DFT results

PET-MAD-S 1.6 (machine-learned potential) run on monoclinic Ag2CdSnS3Se (Cm) finished: bulk modulus = 51 GPa
HSE06 run on HfZrZnIn (I4/mmm), at 10 GPa (remark: without LO-TO splitting) finished: highest zone-center phonon frequency = 234 cm-1